Computed values

r2SCAN with HSE06 band edges predicts that interstitial Zr (Zrᵢ) in ZrSi₂O₆ (space group C2/c, #15) (in the growth that favours it most) has a formation energy E_f of the defect with charge +4 for a Fermi level at the top of the valence band of -11.71 eV, a formation energy E_f of the defect with charge +3 for a Fermi level at the top of the valence band of -8.94 eV, a formation energy E_f of the defect with charge +2 for a Fermi level at the top of the valence band of -5.07 eV, a formation energy E_f of the defect with charge +1 for a Fermi level at the top of the valence band of -0.33 eV, a formation energy E_f of the defect with charge 0 for a Fermi level at the top of the valence band of 5.15 eV and a formation energy E_f of the defect with charge -1 for a Fermi level at the top of the valence band of 11.09 eV.

DD-RSH-CAM gives Zn on the Se site (ZnSe) in ordered Mg₀.₂₅Zn₀.₇₅Se (space group I4̄2m, #121) a (2+/+) thermodynamic transition level above the valence band edge of 2.06 eV, a (2+/+) thermodynamic transition level below the conduction band edge of 1.32 eV, a (+/0) thermodynamic transition level above the valence band edge of 2.21 eV, a (+/0) thermodynamic transition level below the conduction band edge of 1.17 eV, a (0/-) thermodynamic transition level above the valence band edge of 3.08 eV and a (0/-) thermodynamic transition level below the conduction band edge of 0.30 eV.

HSE06 gives the (201̄) Y₂BiGaS₆ surface (space group P2₁/m, #11) (S termination above Bi, from the bulk band edges) an ionization potential of 6.90 eV.

HSE06 predicts that O-site N (NO) in Ba₄RhSbO₈ (space group Cmmm, #65) (site 8o at 0.25 0 0.26) has a (+/0) thermodynamic transition level above the valence band edge of 0.66 eV, a (+/0) thermodynamic transition level below the conduction band edge of 1.18 eV, a (0/-) thermodynamic transition level above the valence band edge of 1.40 eV and a (0/-) thermodynamic transition level below the conduction band edge of 0.44 eV.